Simulation summary

According to MACE-MPA-0 (machine-learned potential), Bi replacing Si (3-fold site) in dibarium silicide in P31m, #157 (1/9 substitution) has a substitution energy of -1.6 eV.

At the HSE06 level, P replacing Se (site 1 of 2) in Hg₂Zn₂SeTe₃ in Pm, #6 (1/4 substitution) (remark: doubtful: it includes the strain energy of another functional's geometry) shows a substitution energy of 1.5 eV.

According to PBEsol, Pb substituting for Ir in Ti3IrO in Cmcm (1 in 6) has a substitution energy of 2.6 eV.

According to PBEsol, Zn replacing Al (site 2 of 3) in Ru₆Al₅P in C2/m, #12 (1/10 substitution) has a substitution energy of 1.6 eV.

According to PBEsol, Ru replacing Ta in C15 TaCo₂ (1/8 substitution) has a substitution energy of 0.3 eV.

At the LDA level, Ir replacing Co in Ca₃ScCoO₆ in R-3c, #167 (1/4 substitution) (remark: doubtful: it includes the strain energy of another functional's geometry) shows a substitution energy of 1.7 eV.

According to r²SCAN, Bi substituting for Mn in MnO in R-3m (under -3.6% of biaxial strain in the (0001) plane, 1 in 14) (remark: doubtful: it includes the strain energy of another functional's geometry) has a substitution energy of 5.6 eV.

According to PET-OMat-S (machine-learned potential), Ge replacing Si (site 7 of 8) in RuCoNi₆Si₈ in Pm, #6 (1/16 substitution) has a substitution energy of 0.5 eV.

According to PET-OMat-S (machine-learned potential), Al replacing Si (site 1 of 6) in Si₃C₂Ge in P1, #1 (1/12 substitution) has a substitution energy of -0.3 eV.

At the PBEsol level, Cd replacing In in InGaAl₂Sb₄ in I-4, #82 (1/5 substitution) (remark: doubtful) shows a substitution energy of 0.5 eV.

At the r²SCAN+SOC level, Ge replacing Si in Y₂RuFeSi₂ in P-4m2, #115 (1/8 substitution) (remark: doubtful: it includes the strain energy of another functional's geometry) shows a substitution energy of 0.3 eV.

At the r²SCAN+SOC level, Al replacing Mg (12-fold site) in Mg₆ZnIn₂ in P-62m, #189 (1/18 substitution) (remark: doubtful: it includes the strain energy of another functional's geometry) shows a substitution energy of 0.3 eV.